Simulation summary

| Compound | Symmetry | System | Theory | Remark | Result |
|---|---|---|---|---|---|
| CoPtNi | P3m1 | +3% (11-20) biaxial strain | DFT-r2SCAN | - | density of states within about 0.2 eV of the Fermi level 1.025 states/eV per atom; mean Fermi velocity 3.655 10⁵ m/s; spin polarisation near the Fermi level -69.33 %; largest spin moment on one atom 2.055 μB |
| Pb3SnS4 | C2/c | -0.5% strain applied along the [001] axis | mBJ | - | theoretical band gap 0.74 eV |
| LiBa2AgAs2 | P-6m2 | - | PET-OMAD-S (machine-learned potential) | - | lowest optical phonon at the zone centre (negative if imaginary) 64.97 cm⁻¹ |
| MgY2Se4 | I-4 | - | PET-OMat-S+D3(BJ) (machine-learned potential) | - | elastic constant C44 6.94 GPa; Poisson's ratio (Hill average) 0.427 |
| Cd2InBiO6 | R3 | - | DFT-r2SCAN | - | hole mass (harmonic mean over directions) 2.146 m_e |
| Y2Ru3Cu | R-3m | - | PET-MAD-S 1.6 (machine-learned potential) | - | lowest optical phonon at the zone centre (negative if imaginary) 81.06 cm⁻¹ |
| NiAs-type NbS | P63/mmc | at 7.5 GPa | MVS | - | density of states within about 0.2 eV of the Fermi level 0.640 states/eV per atom; mean Fermi velocity 5.435 10⁵ m/s |
| Ti2WAl2 | C2/m | -2.4% (001) biaxial strain | HSEsol | - | theoretical band gap 0.00 eV |
| SrSO | Imm2 | lattice parameters set to CaSO values | GW (G0W0 from r²SCAN) | - | theoretical smallest direct gap 3.592 eV |
| GaBPAs | R3m | -1.2% biaxial strain in the (0001) plane | PET-MAD-S 1.6 (machine-learned potential) | - | lowest optical phonon at the zone centre (negative if imaginary) 105.6 cm⁻¹ |
| A15 V3Au | Pm-3n | uniaxial [001] strain of +1%, laterally clamped | DFT-r2SCAN | - | mean distance to the nearest neighbour 2.494 Å; shortest distance from Au to its first shell of neighbours 2.711 Å; longest distance from Au to its first shell of neighbours 2.727 Å |
| RhPd3 | Pmmm | - | MS-PBEl | - | mean Fermi velocity 2.376 10⁵ m/s |
| Y3TaSe7 | Cmcm | - | r²SCANh | - | theoretical smallest direct gap 1.170 eV |
| PtNi3O6 | R3 | - | DFT-PBEsol | not the ground state | magnetic moment 0.37 μB/atom |
| SrO3 | P-421m | - | MACE-MPA-0 (machine-learned potential) | - | volume 13.4 Å³/atom |
| CdBi2S4 | C2/m | - | DFT-r2SCAN | - | mean distance from the Cd site to its 2 nearest neighbours 2.616 Å |
| In3Al2P2Sb3 | R3m | +2.4% strain applied along the [1-100] axis | DFT-PBEsol | - | energy relative to the unstrained cell 3.269 meV/atom; uniaxial stress, positive in tension 1.655 GPa |
| LaCuP | P63/mmc | lattice parameters set to LaPdP values | DFT-PBEsol | - | density of states within about 0.2 eV of the Fermi level 0.875 states/eV per atom; shear modulus (Hill average) 48.18 GPa; Young's modulus (Hill average) 120.2 GPa; elastic constant C11 148.6 GPa; elastic constant C12 31.50 GPa; elastic constant C13 61.69 GPa |
| CrAu5 | C2/m | -1% strain applied along the [001] axis | DFT-PBEsol | - | volume 16.5 Å³/atom |
| PbSnGePAs | P1 | - | DFT-r2SCAN | - | volume 26.8 Å³/atom |
| TiC | P-6m2 | on the lattice of WC | HISS | - | theoretical band gap 0.00 eV |
| Pb2CdSnTe4 | R3m | - | DFT-PBEsol | - | formation energy -0.32 eV/atom |
| LaAgIn5 | P4/mmm | - | DFT-r2SCAN | - | volume 25.8 Å³/atom |
| AgTaO3 | Pm-3m | - | BLYP | - | elastic constant C44 64.71 GPa; Poisson's ratio (Hill average) 0.301; longitudinal speed of sound in a polycrystal 6.077 km/s; transverse speed of sound in a polycrystal 3.242 km/s; elastic Debye temperature 457.8 K |